antipolar orthorhombic Hf₀.₅Zr₀.₅O₂ (space group Pbca) in which tantalum substitutes for 3.12% of the cations and nitrogen for 1.56% of the anions, stress-free, one quasi-random Zr16Hf15TaO63N cell by r2SCAN+rVV10 => mean Bader charge on Ta atoms 2.96 e, mean Bader charge on Hf atoms 2.73 e, mean Bader charge on Zr atoms 2.69 e, mean Bader charge on N atoms -1.63 e, mean Bader charge on O atoms -1.35 e